First-principles data

Siᵢ in monoclinic gallia (net charge +4 e) was studied in DFT (r2SCAN), where its nearest-neighbor Si–O distance equals 1.62 Å and its silicon–oxygen separation for the 2nd through 4th closest neighboring oxygen atoms equals 1.66 Å.